| Formula | System | Theory | Remark | Adsorption energy relative to that on the clean surface (positive = destabilized) [eV] |
|---|---|---|---|---|
| CH3CHI on the (0001) face of ruthenium precovered by 1,3-cyclohexadiene at 1.9 per nm² | 1.59 nm² cell, chd: 1,3-cyclohexadiene | optB88-vdW//rev-vdW-DF2 | the same calculation in rev-vdW-DF2 missed its lab check on clean surfaces; an adsorbed state may be short-lived; the clean surface's cell may differ in width | -0.05 |
| SiHCl3 on Co/Si-terminated CoSi(100) with 13.7 preadsorbed Si atoms per nm² | lateral cell area: 1.17 nm² | optB88-vdW//rev-vdW-DF2 | the same calculation in rev-vdW-DF2 missed its lab check on clean surfaces; a pose with a barely broken bond is lower; an adsorbed state may be short-lived; it may split as it lands; it binds differently on the clean surface | 0.64 |
| Mo(CH2CHCH2)Cp(CO)2 adsorbed on Mo(110) precovered with 9.1 NH per nm² | 1.75 nm² cell | r²SCAN+rVV10//rev-vdW-DF2 | the same calculation in rev-vdW-DF2 missed its lab check on clean surfaces; it may split as it lands; the layer has a lower arrangement that the search missed | 2.16 |
| SiH2Cl2 adsorbed on Si-terminated CoSi2(111) precovered with 4.0 (Cp) per nm² | lateral cell area: 1.49 nm² | r²SCAN+rVV10//rev-vdW-DF2 | the same calculation in rev-vdW-DF2 missed its lab check on clean surfaces; the layer has a lower arrangement that the search missed; the clean surface's cell may differ in width | -0.09 |
| atomic N adsorbed on Rh(111) precovered with 1.9 (MeCp) per nm² | 1.57 nm² cell | rev-vdW-DF2 | this method missed its lab check on clean surfaces; the clean surface's cell may differ in width | 0.00 |
| SiH3CH3 on EtCp-covered Ni/Si-terminated NiSi(111) (1.9 EtCp per nm²) | lateral cell area: 1.54 nm² | RPBE//rev-vdW-DF2 | the same calculation in rev-vdW-DF2 missed its lab check on clean surfaces; the clean surface's cell may differ in width; it binds differently on the clean surface | 0.28 |
| Ni(CH2CHCH2)2 on Si-terminated NiSi2(111) with 15.6 Ni atoms per nm² preadsorbed | lateral cell area: 1.15 nm² | rev-vdW-DF2 | this method missed its lab check on clean surfaces; an adsorbed state may be short-lived; it binds differently on the clean surface | 0.49 |
| H2O adsorbed on the (111) face of iridium already covered with 1.9 cyclopentadienyl ligands per square nanometer | lateral cell area: 1.61 nm² | r²SCAN+rVV10//rev-vdW-DF2 | the same calculation in rev-vdW-DF2 missed its lab check on clean surfaces; the layer rearranges into a lower form than its reference; the clean surface's cell may differ in width; it binds differently on the clean surface | 0.17 |
| MoBr4 adsorbed on Si-terminated Mo3Si(110) with 8.9 × 10¹⁴ atoms/cm² of predeposited Si | lateral cell area: 1.35 nm² | optB88-vdW//rev-vdW-DF2 | the same calculation in rev-vdW-DF2 missed its lab check on clean surfaces; an adsorbed state may be short-lived; it may split as it lands | 1.12 |
| SiH2Cl2/TaSi2(10-12) (Si termination, CH3 precoverage 7.9 nm⁻²) | lateral cell area: 1.53 nm² | rev-vdW-DF2 | this method missed its lab check on clean surfaces; the surface itself rearranges; an adsorbed state may be short-lived; it may split as it lands; the layer has a lower arrangement that the search missed; it binds differently on the clean surface | 0.50 |
| AlH3(N(CH3)3) adsorbed on Al/Co-terminated CoAl(110) precovered with 14.3 Al per nm² | lateral cell area: 0.91 nm² | RPBE//rev-vdW-DF2 | the same calculation in rev-vdW-DF2 missed its lab check on clean surfaces; it may split as it lands | 1.49 |
| PtCl2(CO)2 adsorbed on a PtSi(011) slab (axes b < a < c), Si-terminated and precovered with 15.8 Si per nm² | lateral cell area: 1.58 nm² | optB88-vdW//rev-vdW-DF2 | the same calculation in rev-vdW-DF2 missed its lab check on clean surfaces; the surface itself rearranges; an adsorbed state may be short-lived; a pose with a barely broken bond is lower; it may split as it lands; the search may have missed a lower arrangement of the layer; the clean surface was searched harder than the layer | 0.12 |
| Al(CH3)2Cl adsorbed on Al-terminated RuAl(100) precovered with 2.5 (EtCp) per nm² | 1.61 nm² cell | rev-vdW-DF2 | this method missed its lab check on clean surfaces; the search may have missed a lower arrangement of the layer; the clean surface's cell may differ in width | 0.94 |
| adsorbed Al(CH3)2Cl on iPr-dad-precovered (1.2 nm⁻²) Al/Ni-terminated NiAl(110) | 1.64 nm² cell, iPr-dad: 1,4-diisopropyl-1,4-diazabutadiene | RPBE//rev-vdW-DF2 | the same calculation in rev-vdW-DF2 missed its lab check on clean surfaces; the clean surface's cell may differ in width | 0.39 |
| AlH3(N(CH3)3) adsorbed on Al-terminated Al3Ta(110) precovered with 5.7 I per nm² | lateral cell area: 1.4 nm² | rev-vdW-DF2 | this method missed its lab check on clean surfaces; the layer rearranges into a higher form than its reference, and a lower one may exist; an adsorbed state may be short-lived; it binds differently on the clean surface | -0.06 |
| Cu(dmap)2 adsorbed on Al-terminated θ-CuAl2(001) precovered with 21.9 Cu per nm² | 1.83 nm² cell, dmap: 1-dimethylamino-2-propoxide | r²SCAN+rVV10//rev-vdW-DF2 | the same calculation in rev-vdW-DF2 missed its lab check on clean surfaces; the surface itself rearranges; a bond is so stretched that an adsorbate may be little more than its pieces; the layer has a lower arrangement that the search missed; the layer is metastable; the clean surface was searched harder than the layer | 0.27 |
| Al(CH3)2Cl adsorbed on Al-terminated γ-TiAl(110) precovered with 4.4 N(CH3)2 per nm² | 1.37 nm² cell | rev-vdW-DF2 | this method missed its lab check on clean surfaces; it binds differently on the clean surface | 0.80 |
| SiH2I2 on Si-terminated NbSi2(10-12) with 6.5 Br atoms per nm² preadsorbed | lateral cell area: 1.53 nm² | RPBE//rev-vdW-DF2 | the same calculation in rev-vdW-DF2 missed its lab check on clean surfaces; the surface itself rearranges; an adsorbate has partly split; an adsorbed state may be short-lived; it may split as it lands; it binds differently on the clean surface | 0.65 |
| SiH3Cl adsorbed on Ru/Si-terminated CsCl-type RuSi(110) precovered with 3.1 PF3 per nm² | lateral cell area: 0.97 nm² | r²SCAN+rVV10//rev-vdW-DF2 | the same calculation in rev-vdW-DF2 missed its lab check on clean surfaces; it may split as it lands; an adsorbed state may be short-lived | 0.42 |
| MoOCl4 on the Si-terminated tetragonal MoSi2(112) surface at an initial Cl coverage of 6.5 atoms/nm² | lateral cell area: 1.24 nm² | RPBE//rev-vdW-DF2 | the same calculation in rev-vdW-DF2 missed its lab check on clean surfaces; the surface itself rearranges; the layer rearranges into a higher form than its reference, and a lower one may exist; an adsorbed state may be short-lived; it may split as it lands; may include a further rebuilding of the surface; it binds differently on the clean surface | 1.83 |
| RhCl(CO)2 adsorbed on Si-terminated MnP-type RhSi(011) (axes b < a < c) precovered with 7.6 Cl per nm² | 1.58 nm² cell | RPBE//rev-vdW-DF2 | the same calculation in rev-vdW-DF2 missed its lab check on clean surfaces; the layer rearranges into a higher form than its reference, and a lower one may exist; an adsorbed state may be short-lived; it may split as it lands | 2.66 |
| SiH3N(CH3)2 adsorbed on Ni-terminated δ-Ni2Si(100) (axes b < a < c) precovered with 22.9 Ni per nm² | lateral cell area: 1.05 nm² | r²SCAN+rVV10//rev-vdW-DF2 | the same calculation in rev-vdW-DF2 missed its lab check on clean surfaces; may include the slab's own magnetism; a pose with a barely broken bond is lower; an adsorbed state may be short-lived; it may split as it lands; the clean surface was searched harder than the layer | 0.37 |
| Al(CH3CH(CH2)CH3)3 adsorbed on Al/Sc-terminated Al3Sc(111) precovered with 2.0 acac per nm² | 2.03 nm² cell, acac: acetylacetonate | RPBE//rev-vdW-DF2 | the same calculation in rev-vdW-DF2 missed its lab check on clean surfaces; it binds differently on the clean surface | 1.74 |
| SiCl4 on C6H6-covered C54 TiSi2(111) (Si-terminated, initially 1.7 C6H6/nm²) | lateral cell area: 1.82 nm² | RPBE//rev-vdW-DF2 | the same calculation in rev-vdW-DF2 missed its lab check on clean surfaces; the clean surface's cell may differ in width | -0.05 |
| Al(CH3)2Cl adsorbed on Al-terminated Al3Ti(110) precovered with 3.6 N(CH3)2 per nm² | 1.4 nm² cell | r²SCAN+rVV10//rev-vdW-DF2 | the same calculation in rev-vdW-DF2 missed its lab check on clean surfaces; an adsorbed state may be short-lived; an adsorbate has partly split; it binds differently on the clean surface | 0.50 |